DFT results

Calculations on spinel CdIn2O4 (space group Fd-3m) (+1% uniaxial strain along [110]) with PBE yield an E$_{strained}$ − E$_{unstrained}$ of 0.519 meV atom⁻¹ and a uniaxial normal stress (compression negative) of 1.238 GPa.
With PET-OMat-S (machine-learned potential), we obtain for MnFeC$_{2}$O$_{6}$ (space group No. 148) (+3% biaxial strain in the (0001) plane, other dimensions held) an E$_{strained}$ − E$_{unstrained}$ of 15.42 meV atom⁻¹ and a mean in-plane stress σ$_{∥}$ (positive = tensile) of 7.292 GPa.
Calculations on rutile TiO$_{2}$ (space group No. 136) (-0.5% biaxial strain in the (001) plane) with LDA yield an E$_{strained}$ − E$_{unstrained}$ of 0.613 meV atom⁻¹ and a mean in-plane stress σ$_{∥}$ (positive = tensile) of -1.971 GPa.
Calculations on TiN (titanium nitride) (+2% uniaxial strain along [001]) with PBE (remark: doubtful: it includes the strain energy of another functional's geometry) yield an E$_{strained}$ − E$_{unstrained}$ of 0.109 meV atom⁻¹.